Calculated properties

compound  symmetry  system  theory  result
Mn2GaAlPb2  P4mm  -  MACE-MPA-0 (machine-learned potential)  volume per atom 20.0 Å³ per atom
Sc2O2Se  #139  -  DFT-PBE  volume per atom 15.1 Å³ per atom
GeSiN2O  #8  -1.2% isotropic strain within the (001) plane  PBE0  calculated band-gap energy 6.25 eV
V3RuCo2Si3  #44  +1.2% isotropic strain within the (001) plane  CHGNet 0.3.0 (machine-learned potential)  volume per atom 14.9 Å³ per atom